Task: estimate the r2SCAN result for TiWN2 [P-6m2, hexagonal] (at p = 4 GPa) (remark: doubtful: the average over energy may be far from the value at the Fermi level itself, and can even change the other way).
Answer: density of states within about 0.2 eV of the Fermi level 0.403 states/eV per atom

Task: estimate the PBE result for NiAu [C2/m, monoclinic].
Answer: density of states within about 0.2 eV of the Fermi level 1.227 states/eV per atom, spin polarisation near the Fermi level -66.11 % and largest spin moment on one atom 0.482 μB

Q: What does PBE give for FeNi [P3m1, trigonal] (same cell size and shape as RuNi)?
A: The density of states within about 0.2 eV of the Fermi level is 1.174 states/eV per atom, the spin polarisation near the Fermi level is -70.40 %, the largest spin moment on one atom is 2.697 μB, the Drude plasma energy (mean over directions) is 5.320 eV, the Drude plasma energy (in the basal plane) is 5.616 eV and the Drude plasma energy (along c) is 4.670 eV.
When unstrained Fe0.5Ni0.5 (alloy, Fm-3m) is measured, the ordered moment is 2.54 μB (single crystal, for Fe, 300 K, disordered, neutron scattering).

Task: estimate the LAK result for RuPtS4 [Cmmm] (on the lattice of RuSnS4).
Answer: density of states within about 0.2 eV of the Fermi level 0.935 states/eV per atom

Task: estimate the PBEsol result for TiVSi4 [Amm2].
Answer: density of states within about 0.2 eV of the Fermi level 0.525 states/eV per atom

Task: estimate the PBE+D3(BJ) result for ReWS4 [P-6m2, hexagonal] (same cell size and shape as TaWS4).
Answer: density of states within about 0.2 eV of the Fermi level 0.484 states/eV per atom, spin polarisation near the Fermi level 17.36 % and largest spin moment on one atom 0.400 μB

Task: estimate the LDA result for Ag2I3 [R-3c] (remark: doubtful: it relaxed to a cell whose proportions differ from the given one's by over 8%).
Answer: density of states within about 0.2 eV of the Fermi level 0.923 states/eV per atom

Task: estimate the PBEsol result for TaNbN2 [P3m1].
Answer: density of states within about 0.2 eV of the Fermi level 0.251 states/eV per atom

Task: estimate the r2SCAN+rVV10 result for Ge2Ga2Te5 [P-3m1, trigonal].
Answer: density of states within about 0.2 eV of the Fermi level 0.320 states/eV per atom

Q: What does BLYP give for CaOsS3 [Pm-3m, cubic]?
A: The density of states within about 0.2 eV of the Fermi level is 0.880 states/eV per atom, the spin polarisation near the Fermi level is 9.76 %, the largest spin moment on one atom is 1.153 μB and the energy relative to the I4/mcm structure is 305.2 meV/atom.

Q: What does rSCAN give for Hf2Zr3Pb [P-6m2] (on the lattice of Hf2Zr3Ga)?
A: The density of states within about 0.2 eV of the Fermi level is 0.642 states/eV per atom.

Q: What does LDA give for Co2Ni2Cu [R3m, rhombohedral] ((0001) in-plane biaxial strain of +1.5%, no out-of-plane cell relaxation)?
A: The density of states within about 0.2 eV of the Fermi level is 1.079 states/eV per atom, the spin polarisation near the Fermi level is -69.08 %, the largest spin moment on one atom is 1.647 μB and the energy relative to the unstrained cell is 7.031 meV/atom.

Q: What does PBEsol give for TiW3C2N2 [P3m1, trigonal] (under uniaxial strain of +1.6% in the [1-100] direction, other dimensions fixed)?
A: The density of states within about 0.2 eV of the Fermi level is 0.363 states/eV per atom, the energy relative to the unstrained cell is 4.649 meV/atom and the uniaxial stress, positive in tension is 10.09 GPa.

Q: What does LDA give for MnCoS2 [R-3m, rhombohedral] (uniaxial strain ∥ [0001]: +1%)?
A: The density of states within about 0.2 eV of the Fermi level is 0.792 states/eV per atom, the mean Fermi velocity is 2.886 10⁵ m/s, the spin polarisation near the Fermi level is -46.01 % and the largest spin moment on one atom is 3.656 μB.

Q: What does PBEsol give for Heusler MnNi2Ge (at p = 10 GPa)?
A: The density of states within about 0.2 eV of the Fermi level is 0.669 states/eV per atom, the mean Fermi velocity is 3.941 10⁵ m/s, the spin polarisation near the Fermi level is -26.45 % and the largest spin moment on one atom is 3.097 μB.

Task: estimate the r2SCAN+rVV10 result for Ta6CN2 [P312] (-0.8% biaxial strain in the (10-10) plane).
Answer: density of states within about 0.2 eV of the Fermi level 0.279 states/eV per atom